In2Al3As3Bi2 (Imm2), on the lattice of In2Al3As3Sb2 / HSE06 / calculated minimum direct band gap 0.433 eV